Compound, Space group, Case, Method, Remark, Result
HfPo, No. 194, -, r2SCAN, -, θD^el 239.5 K
TlCrIO6, No. 5, ↑↑↓, HSE06, doubtful, calculated bandgap 1.48 eV
Pd3Ni3GeSi5, No. 99, "under uniaxial strain of -3.6% in the [110] direction, other dimensions fixed", LDA, -, calculated bandgap 0.00 eV
ZrSnS4, P-4m2, -2% uniaxial strain along [001], SCAN0, -, calculated minimum direct energy gap 2.742 eV